Simulation summary

When TiRu2P3 (space group P2_1/c, #14) is calculated with r²SCAN+rVV10, the V/N is 13.9 Å³ per atom. We ran r²SCAN+rVV10 on HgAlSiSb3 (space group C222_1, #20) and found that its V/N is 29.5 Å³ per atom. When Sr2ZnGeS5 (space group P21/c) is calculated with r²SCAN+rVV10, the V/N is 24.0 Å³ per atom. When Cr2Ge (space group I4/mcm) is calculated with r²SCAN, the V/N is 14.6 Å³ per atom.